First-principles data

InO2Ti4Zn (space group P-6m2, No. 187), neutral Ti on the In site, 32-atom cell / HSE06 hybrid DFT / density of states within about 0.4 eV of the Fermi level: 0.377 states/eV per atom
AlAu4Mg2Sc (space group R-3m, No. 166), neutral Au on the Al site, 32-atom cell / GGA-PBEsol / density of states within about 0.4 eV of the Fermi level: 0.402 states/eV per atom
CoGa2 (space group Fddd, No. 70) / r2SCAN+rVV10 / density of states within about 0.4 eV of the Fermi level: 0.582 states/eV per atom
MgSc2In (space group Pmmm), neutral Sc vacancy, 32-atom cell / TM / density of states within about 0.4 eV of the Fermi level: 0.951 states/eV per atom
SrNi4O8 (space group R-3m), Si substituting for O (site 1 of 2), 1 in 16 / vdW-DF-cx / density of states within about 0.4 eV of the Fermi level: 0.524 states/eV per atom / spin polarisation near the Fermi level: 28.54 % / net spin moment of the cell: 7.899 μB / largest spin moment on one atom: 1.332 μB
Co2NiSe4 (space group I41/amd, No. 141), substitutional P on the Se site, 1 in 16 / HSE06 hybrid DFT / density of states within about 0.4 eV of the Fermi level: 0.382 states/eV per atom
rock-salt NTi (space group Fm-3m, No. 225) / HSE06 hybrid DFT / density of states within about 0.4 eV of the Fermi level: 0.321 states/eV per atom
CaMgSc2Zn4 (space group R-3m), neutral Ca vacancy, 32-atom cell / MS-PBEl / density of states within about 0.4 eV of the Fermi level: 0.560 states/eV per atom